Simulation summary

r2SCAN+rVV10 predicts that Cd2SnSiAs4 (I-4) has a calculated bandgap of 0.6 eV. HSE06 predicts that Ga3BN4 (Cm) has a calculated bandgap of 3.6 eV. HSE06 predicts that zuktamrurite (FeP2) has a calculated bandgap of 1.6 eV. As measured, it has a band gap of 0.37 eV. r2SCAN predicts that barium indium germanide (BaIn2Ge2) (P-3m1) has a calculated bandgap of 0.0 eV.